DFT results

| compound | symmetry | method | result |
|---|---|---|---|
| (NO$_{2}$)$_{8}$NbSb$_{7}$F$_{48}$ | Immm | HSE06 hybrid DFT | calculated band gap with spin-orbit coupling 5.74 eV |
| Mg$_{8}$Hg$_{7}$ZnO$_{16}$ | C2/m | B3LYP | calculated band gap with spin-orbit coupling 3.69 eV; density 7.29 g/cm³; energy above competing phases 46 meV/atom |
| Mg$_{7}$HgZn$_{56}$O$_{64}$ | Cm | HSE06 hybrid DFT | calculated band gap with spin-orbit coupling 2.63 eV |
| Hf$_{7}$TiSn$_{8}$O$_{32}$ | Fmmm | r²SCANh | calculated band gap with spin-orbit coupling 3.79 eV; density 7.88 g/cm³; energy above competing phases 29 meV/atom |